{"compound": "Li2TlMnCl6", "space_group": "#2", "method": "r2SCAN+U+rVV10", "magnitude of the spin contribution to the manganese magnetic moment in the presence of SOC [μB]": 3.81, "net spin moment μ_S from a spin-orbit calculation [μB per formula unit]": 4.00}
{"compound": "AmSiBO5", "space_group": "P31", "method": "r2SCAN meta-GGA", "magnitude of the spin contribution to the americium magnetic moment in the presence of SOC [μB]": 5.26, "net spin moment μ_S from a spin-orbit calculation [μB per formula unit]": 5.83}
{"compound": "Ta2Ni3Zn", "space_group": "P63/mmc", "method": "r2SCAN meta-GGA", "magnitude of the spin contribution to the tantalum magnetic moment in the presence of SOC [μB]": 0.37, "magnitude of the spin contribution to the nickel magnetic moment in the presence of SOC [μB]": 0.27, "net spin moment μ_S from a spin-orbit calculation [μB per formula unit]": 1.76}
{"compound": "KUI6", "space_group": "C2/m", "method": "r2SCAN+rVV10", "magnitude of the spin contribution to the uranium magnetic moment in the presence of SOC [μB]": 1.29}
{"compound": "Hf4Fe2In5", "space_group": "P2/m", "method": "r2SCAN meta-GGA", "magnitude of the spin contribution to the hafnium magnetic moment in the presence of SOC [μB]": 0.14, "magnitude of the spin contribution to the iron magnetic moment in the presence of SOC [μB]": 1.47, "net spin moment μ_S from a spin-orbit calculation [μB per formula unit]": 1.70}
{"compound": "Cr2XeF10", "space_group": "P-1", "method": "r2SCAN+U+rVV10", "magnitude of the spin contribution to the chromium magnetic moment in the presence of SOC [μB]": 1.56, "net spin moment μ_S from a spin-orbit calculation [μB per formula unit]": 2.00}
{"compound": "Rb2ReF6", "space_group": "#164", "method": "r2SCAN meta-GGA", "magnitude of the spin contribution to the rhenium magnetic moment in the presence of SOC [μB]": 1.44}
{"compound": "brackebuschite (Pb2MnV2O8(OH))", "method": "r2SCAN+U", "magnitude of the spin contribution to the manganese magnetic moment in the presence of SOC [μB]": 3.33, "net spin moment μ_S from a spin-orbit calculation [μB per formula unit]": 4.00}